Computed values

PBEsol predicts that ZrO₂ in the polar orthorhombic Pca2_1 phase (in-plane lattice fixed to the polar phase's (101) plane at -3% biaxial strain, most stable orientation of this phase) (remark: not checked against measurements) has a shortest axis of the pseudocubic unit cell of 4.899 Å, an intermediate pseudocubic lattice constant of 5.064 Å and a largest pseudocubic lattice parameter of 5.259 Å. r²SCAN+rVV10 predicts that antipolar orthorhombic (Pbca) ZrO2 with S on 1.56% of the anion sites (relaxed lattice, Zr₃₂O₆₃S simulation cell) (remark: not checked against measurements) has a shortest axis of the pseudocubic unit cell of 5.051 Å, an intermediate pseudocubic lattice constant of 5.093 Å and a largest pseudocubic lattice parameter of 5.279 Å. r2SCAN predicts that ZrO₂ in the tetragonal P42/nmc structure with Pr replacing 12.5% of the cations, charge-balanced by vacancies on 3.12% of the O sites (fully relaxed Zr₂₈Pr₄O₆₂ supercell, one special quasi-random structure) (remark: not checked against measurements) has a shortest axis of the pseudocubic unit cell of 5.162 Å, an intermediate pseudocubic lattice constant of 5.165 Å and a largest pseudocubic lattice parameter of 5.217 Å. LDA gives P42/nmc tetragonal HfO₂ containing 3.12% magnesium and 3.12% molybdenum on the metal sites (fully relaxed Hf₃₀MgMoO₆₄ supercell, one special quasi-random structure) (remark: not checked against measurements) a shortest axis of the pseudocubic unit cell of 5.006 Å, an intermediate pseudocubic lattice constant of 5.007 Å and a largest pseudocubic lattice parameter of 5.109 Å. PBEsol predicts that P21/c Hf₀.₅Zr₀.₅O₂ co-doped with 6.25% La and 6.25% Gd on the cation sublattice, charge-compensated by vacancies on 3.12% of O sites (fully relaxed Hf₁₄Zr₁₄La₂Gd₂O₆₂ supercell, one special quasi-random structure) (remark: not checked against measurements) has a shortest axis of the pseudocubic unit cell of 5.159 Å, an intermediate pseudocubic lattice constant of 5.236 Å and a largest pseudocubic lattice parameter of 5.313 Å.